AcPtI, neutral Pt vacancy in a sheet, 24-atom cell by HSE06 -> calculated maximum gap around the Fermi energy 0.203 eV, calculated energy of the lowest unoccupied state relative to the highest occupied state 0.203 eV
ZrTi6VN4 (Amm2), neutral vacant N site (Va_N) (next to 5 Ti and 1 V), supercell of 24 atoms by PBEsol -> density of electronic states g(E) within roughly 0.4 eV on either side of the Fermi level 0.662 states/eV per atom
CaTi2O4 (Cmcm), Sn-on-Ti substitution (Sn_Ti), 1/12 substitution by HSE06 -> density of electronic states g(E) within roughly 0.4 eV on either side of the Fermi level 0.063 states/eV per atom
LaAgGa2Al (I-4m2) by r2SCAN-L -> density of electronic states g(E) within roughly 0.4 eV on either side of the Fermi level 0.298 states/eV per atom
Co2Cu4AgAl (Pmm2) by PBEsol -> calculated band gap 0.00 eV
Zr2NbBi (P4/mmm), (110) facet, 15.5 Å thin film by r2SCAN -> work function Φ 4.06 eV
Sc3SiS2 (Immm), neutral Si-on-S antisite (Si_S), supercell of 30 atoms by PBEsol -> density of electronic states g(E) within roughly 0.4 eV on either side of the Fermi level 0.288 states/eV per atom
PbCdSn2Se4 (P2/m), neutral Cd-on-Sn antisite (Cd_Sn) (site 2 of 2), vs. pure elements, 32 atoms/cell by r2SCAN -> E_form -0.67 eV
TaTe2Br2 (C2/m), As substituting for Te (4-fold site), 1 in 16 by r2SCAN+D3(BJ) -> unit cell dimension a 6.733 Å, cell length b 12.35 Å, lattice parameter c 7.444 Å, doped-site bond distance d_avg, averaged over the 4 nearest neighbours 2.694 Å, change in cell volume per atom -0.506 %
BeHgS2 (P-4m2), B-on-Be substitution (B_Be), 1/8 substitution by r2SCAN+SOC (remark: doubtful: it includes the strain energy of another functional's geometry) -> substitution energy E_sub 3.46 eV
Ta2NbGe2 (P4/mbm), (100) surface, 10.2 Å film by HSE06 -> work function Φ 4.47 eV
Ga5As4Sb (I-4), (100) surface, 9.1 Å film by HSE06 -> ionisation energy 4.88 eV
Rh2Cu2Zn3 (R-3m), (0001) facet, 6.0 Å thin film by r2SCAN+SOC -> density of electronic states g(E) within roughly 0.2 eV on either side of the Fermi level 0.690 states/eV per atom
Ir2Cu3Al3 (P3m1) by SevenNet-0 (machine-learned potential) (remark: without LO-TO splitting) -> highest phonon wavenumber at q = 0 (without LO–TO splitting) 325 cm-1
La3In2Ge (P-3m1), (10-10) facet, 9.3 Å thin film by vdW-DF3-opt1 -> density of electronic states g(E) within roughly 0.2 eV on either side of the Fermi level 1.090 states/eV per atom
Ti2Co2Cu (P4/mbm), (100) facet, 10.0 Å thin film by HSE06 -> density of electronic states g(E) within roughly 0.2 eV on either side of the Fermi level 0.540 states/eV per atom
CoGa2Al6 (Immm), (110) facet, 13.5 Å thin film by r2SCAN -> work function Φ 4.27 eV
Y5Bi4S (I4/m), (110) surface, 6.8 Å film by PET-OMat-S (machine-learned potential) -> γ_surf 0.70 J m⁻²
fcc iron, substitutional Ag impurity (Ag_Fe), 1/27 substitution by MS-PBEl -> density of electronic states g(E) within roughly 0.4 eV on either side of the Fermi level 1.019 states/eV per atom, spin polarisation near the Fermi level -67.28 %, total spin magnetic moment of the cell 71.57 μB, largest atomic spin magnetic moment 2.773 μB
NbPtPd4 (Cmmm), (100) facet, 3.9 Å thin film by PBEsol -> work function Φ 5.01 eV
K2PtC6N6 (P-31m), Ga-on-C substitution (Ga_C), 1/18 substitution by LDA -> total spin magnetic moment of the cell 1 μB, largest atomic spin magnetic moment 0.588 μB
Mg2MnI6 (P-31m) by SCAN+rVV10 -> volume per atom 34.1 A^3/atom
Nb2MoAlC2 (P3m1), neutral vacant Al site (Va_Al) (next to 6 Al, 3 Mo and 3 Nb), vs. pure elements, 48 atoms/cell by r2SCAN (remark: doubtful) -> E_form 2.18 eV
Ag2Cu5 (I4/mmm), (100) facet, 4.1 Å thin film by HSE06 -> calculated band gap 0.00 eV